DFT results

Sn3PtS7Se (Cm, monoclinic), Sb_Sn (next to 6 S), substitution level 1/6; SCAN (remark: doubtful: it includes the strain energy of another functional's geometry); substitution energy: 1.2 eV
ZrVGe (I4/mmm), Ti substituting for V, 1 in 10; r²SCAN; substitution energy: -0.2 eV
AgBiF4 (I4_1md, tetragonal), Sn_Bi, substitution level 1/4; LDA (remark: doubtful); substitution energy: 0.2 eV
Y3AlC (Pm-3m, cubic), N_C, substitution level 1/8; GGA-PBEsol; substitution energy: -3.0 eV
Au5Sb3 (Pmm2, orthorhombic), P_Sb (site 1 of 3), substitution level 1/12; GGA-PBEsol; substitution energy: 0.0 eV
Ba2As (Pnma, orthorhombic), Sn_As, substitution level 1/8; GGA-PBEsol; substitution energy: 0.7 eV
ordered Cd0.5Zn0.5O (R3m, rhombohedral), Cl_O (next to 3 Cd and 1 Zn), substitution level 1/16; HSE (remark: doubtful: it includes the strain energy of another functional's geometry); substitution energy: 1.5 eV
bridgmanite (MgSiO3) (Pnma), C substituting for O (4-fold site), 1 in 24; HSE; substitution energy: 9.0 eV
stannite-type Cu2HgSnTe4, vanadium incorporated on the Cu sublattice, substitution level 1/8; HSE (remark: doubtful: it includes the strain energy of another functional's geometry); substitution energy: 0.2 eV
ordered Sn0.2Si0.8C (P3m1, trigonal), Sb_Si (site 1 of 4), substitution level 1/16; PBEsol+D3(BJ) (remark: doubtful: it includes the strain energy of another functional's geometry); substitution energy: 4.0 eV
Pd2Ge (P31m, trigonal), As_Pd (11-fold site), substitution level 1/18; MACE-MPA-0 (machine-learned potential); substitution energy: 1.7 eV
laurionite-type BaHOI, Rb_Ba, substitution level 1/8; vdW-DF-C09 (remark: doubtful: it includes the strain energy of another functional's geometry); substitution energy: 4.3 eV